PBEsol gives ordered NaGaSTe<sub>0.5</sub>Se<sub>0.5</sub> (Pm, No. 6) a hole conductivity effective mass (directional harmonic mean) of 0.616 m_0.
r2SCAN predicts that Al3B2P3As2 (R3m) has a hole conductivity effective mass (directional harmonic mean) of 0.349 m_0.
r2SCAN gives KLi2As (R-3m) a hole conductivity effective mass (directional harmonic mean) of 0.405 m_0.
rev-vdW-DF2 gives TiGeO<sub>4</sub> (I-4m2, No. 119) (+1.2% biaxial strain in the (001) plane) (remark: doubtful) a hole conductivity effective mass (directional harmonic mean) of 1.876 m_0.